Calculated properties

According to DFT-r2SCAN, Ir impurity in Ti₅Si₃ (space group P6₃/mcm, hexagonal) (chemical potentials bounded by the elemental phases or spontaneous vacancy formation, competing compounds not considered) (remark: this method missed its lab check) has a Ti-rich equilibrium activation enthalpy of diffusion via V_Ti, with its most stable site as the zero of energy of 6.94 eV and an equilibrium Ea for Ti-vacancy-assisted diffusion from the ground-state site, Si-rich of 4.27 eV.
According to PBEsol on r2SCAN geometries, Pd impurity in TiSi (space group Pnma, orthorhombic) (chemical potentials bounded by the elemental phases or spontaneous vacancy formation, competing compounds not considered) (remark: the same calculation in r2SCAN missed its lab check) has a Ti-rich equilibrium activation enthalpy of diffusion via V_Ti, with its most stable site as the zero of energy of 8.55 eV and an equilibrium Ea for Ti-vacancy-assisted diffusion from the ground-state site, Si-rich of 4.58 eV.